YCo2SnC in Cmcm by r2SCAN meta-GGA => volume-normalized absorption cross section of a small nanosphere in water (400–700 nm) 15 μm²/μm³, volume-normalized absorption cross section of a small nanosphere in water (700–1350 nm) 4.9 μm²/μm³